Simulation summary

Task: estimate the RPA@r2SCAN result for IrSnS4 (space group P2/m).
Answer: ΔEf -0.50 eV atom⁻¹

Q: What does GW (G0W0 from LDA) give for rorisite (CaFCl) (-2.4% biaxial strain in the (001) plane)?
A: The computed direct gap Eg,dir is 8.813 eV.

Q: What does HSE06 hybrid DFT give for MgCd3O4 (space group P-4m2)?
A: The average volume per atom is 15.2 A^3/atom.

Q: What does SevenNet-l3i5 (machine-learned potential) give for Hf4Rh4Sb3As (space group P-43m)?
A: The Hill-averaged shear modulus GH is 42.15 GPa, the aggregate Young's modulus Y (VRH) is 115.2 GPa, the elastic stiffness coefficient c11 is 195.0 GPa, the elastic stiffness coefficient c12 is 118.2 GPa, the elastic stiffness coefficient c44 is 44.84 GPa and the νH is 0.366.

Task: estimate the MACE-MPA-0+D3(BJ) (machine-learned potential) result for C2H6Hg2O6S2 (space group C2/c) (at 1.5 GPa) (remark: without LO-TO splitting).
Answer: highest-frequency Γ mode without LO–TO splitting 3100 cm^-1

Task: estimate the SCAN+rVV10 result for ZrHfS3Se (space group Cm) (remark: doubtful: it includes the strain energy of another functional's geometry).
Answer: ΔEf -1.75 eV atom⁻¹

Task: estimate the MACE-MPA-0 (machine-learned potential) result for TaCoIr (space group P63/mmc) (remark: without LO-TO splitting).
Answer: highest-frequency Γ mode without LO–TO splitting 233 cm^-1

Task: estimate the PBEsol+DMFT result for Pd10AlGaAs2 (space group I4/mmm).
Answer: largest long-lived d-shell local moment in the paramagnetic state 0.026 μB, largest instantaneous d-shell magnetic moment 0.741 μB and quasiparticle mass enhancement 1/Z 1.032

Q: What does r2SCAN meta-GGA give for Au6Al (space group R-3) (at 15 GPa)?
A: The relative volume change is -8.582 %.

Q: What does optB88-vdW give for WRh (space group Pmma) (remark: doubtful: it includes the strain energy of another functional's geometry)?
A: The ΔEf is -0.17 eV atom⁻¹.

Q: What does r2SCAN+D3(BJ)-ATM give for Rh3Cu2Ag2 (space group I4mm) (remark: doubtful: it includes the strain energy of another functional's geometry)?
A: The energy relative to the Cmcm ordering is -23.70 meV atom⁻¹.

Task: estimate the WC result for BaHgAsF (space group P4/nmm).
Answer: computed bandgap energy 0.00 eV